DFT results

VCrCl$_6$, two-dimensional structure | r2SCAN meta-GGA (remark: doubtful: it includes the strain energy of another functional's geometry) | E$_{mix}$ (reference: CrCl$_3$ and VCl$_3$ sheets of the same type) 15.67 meV atom⁻¹